DFT results

Calculations on YSc2InN4 (I4/mmm, no. 139) with SevenNet-l3i5 (machine-learned potential) yield a lowest optical phonon at the zone centre (negative if imaginary) of 155.6 cm⁻¹.